DFT results

| Crystal | Space group | System | Method | Remark | Result |
|---|---|---|---|---|---|
| Ru2Ti3(101) slab | P4/mmm | t_film = 9.0 Å | r²SCAN+rVV10 | - | surface formation energy 3.1 J m-2 |
| GdFeO3-type lanthanum titanium trioxide(100) slab | - | t_film = 11.2 Å | optPBE-vdW | doubtful: it includes the strain energy of another functional's geometry | surface formation energy 1.3 J m-2 |
| GaPtZr4 | I422 | Y_Zr, site fraction 1/16 | r²SCAN+SOC | doubtful: it includes the strain energy of another functional's geometry | substitutional energy 0.4 eV |
| ordered Hf0.5Zr0.5PdGe | Pmn2_1 | - | PET-OMat-S+D3(BJ) (machine-learned potential) | - | mean atomic volume 17 Å³/atom |
| ordered In0.25Al0.75P0.25As0.75 | P3m1 | v_Al× (site 1 of 3), periodic cell with 32 atoms | LDA | doubtful: the moment doesn't fit the electron count, so bands are partly filled on this k-mesh | net magnetic moment of the simulation cell (spin only) 1.153 μB; maximum local spin moment 0.155 μB |
| BaSbAsO6 | P312 | H_i×, periodic cell with 27 atoms | r²SCAN | - | net magnetic moment of the simulation cell (spin only) 1 μB; maximum local spin moment 0.200 μB |
| LaLu3O4Bi4S8 | I4mm | - | HSE06+D3(BJ) | doubtful: it includes the strain energy of another functional's geometry | LuOBiS2–LaOBiS2 mixing energy (P4/nmm endmembers as reference) 7.717 meV/atom |
| HfAu2Al | P63/mmc | - | WC | - | density of states within about 0.2 eV of the Fermi energy 0.451 states/eV per atom |
| C15 Co2Ti | - | - | LDA | - | density of states within about 0.4 eV of the Fermi energy 1.399 states/eV per atom |
| MnMgP(100) slab | P4/nmm | t_film = 9.3 Å | PBEsol | - | density of states within about 0.2 eV of the Fermi energy 0.556 states/eV per atom; spin polarisation in the vicinity of the Fermi level 9.04 %; maximum local spin moment 2.273 μB |
| NbS (niobium monosulfide) | P3m1 | Na_Nb, site fraction 1/18 | LDA | - | density of states within about 0.4 eV of the Fermi energy 0.575 states/eV per atom |
| SnZr2(11-20) slab | P6_3/mmc | t_film = 10.0 Å | LDA | doubtful: it includes the strain energy of another functional's geometry | surface formation energy 1.6 J m-2 |
| Al2NiCu3Ti2 | Pn-3m | - | PBEsol | - | formation energy from the elements -0.4 eV per atom |
| NiYGe2(100) slab | Cmcm | t_film = 8.1 Å | HSE03 | - | computed band-gap energy 0.0 eV |
| Nb4Co3Rh | Fmm2 | - | PBEsol | - | mean atomic volume 14 Å³/atom |
| NiO (nickel oxide) | R-3m | Hf_Ni, site fraction 1/14 | mBEEF | doubtful: the moment doesn't fit the electron count, so bands are partly filled on this k-mesh | net magnetic moment of the simulation cell (spin only) 1.576 μB; maximum local spin moment 1.528 μB |
| InBaP | P4/nmm | - | r²SCAN | - | a 4.595 Å; cell length c 9.491 Å; theoretical density 4.692 g cm⁻³; average distance from each atom to its closest neighbor 2.724 Å; minimum distance between any two atoms 2.460 Å |
| ordered LiAl0.5Ga0.5Te2 | Pc | - | MS1 | doubtful: it includes the strain energy of another functional's geometry | formation energy from the elements -0.7 eV per atom |
| VMo2 | I4/mmm | (001) surface, 4.6 Å film | r²SCAN | - | vacuum work function 3.9 eV |
| KH3Cu2Se2O10 | C2/m | - | PBEsol0 | doubtful | computed largest eigenvalue gap in the neighborhood of the Fermi level 4.543 eV |
| Fe5NiB6 | Amm2 | - | r²SCAN | - | density of states within about 0.4 eV of the Fermi energy 0.541 states/eV per atom; spin polarisation in the vicinity of the Fermi level -38.21 %; maximum local spin moment 1.883 μB |
| CuAu5(010) slab | Cmmm | t_film = 12.2 Å | PBEsol | - | surface formation energy 1.1 J m-2 |
| NbSc2LiN4 | Fmm2 | O_N (next to 1 Li, 1 Nb and 4 Sc), site fraction 1/16 | rVV10 | doubtful: it includes the strain energy of another functional's geometry | substitutional energy -2.9 eV |
| InAgNi4 | F-43m | - | PBEsol+DMFT | not the ground state | maximum long-time d-shell magnetic moment in the paramagnetic phase 0.175 μB; max. instantaneous d moment 1.003 μB |
| Cu3InO2(110) slab | Cmce | t_film = 11.4 Å | HISS | - | computed band-gap energy 1.1 eV |
| ordered LaAs0.5Sb0.5(11-20) slab | P6_3/mmc | t_film = 6.6 Å | MACE-MPA-0 (machine-learned potential) | - | surface formation energy 0.9 J m-2 |
| ordered LaP0.2As0.8(100) slab | Immm | t_film = 8.6 Å | HSE03+SOC | doubtful | computed lowest direct band-gap energy E_dir 0.331 eV |
| NbPd12Al3 | P4/mmm | - | SevenNet-0 (machine-learned potential) | - | B0 159 GPa |
| Hf4CN3(110) slab | P4/mmm | t_film = 9.1 Å | HSE12s | - | vacuum work function 2.1 eV |
| Ni12Co3Fe | Amm2 | - | EAM (force field) | - | B0 176 GPa |
| AlCo2Ru | - | (110)-oriented film, about 8 Å thick, with gallium in place of the outermost aluminum | r²SCAN | - | vacuum work function 4.8 eV |
| Ag2SbTe2Se | Cm | v_Se×, periodic cell with 36 atoms | PBEsol | - | average outward displacement of the defect's nearest neighbors 1.132 Å; maximum displacement of a host atom from its unrelaxed position 1.311 Å |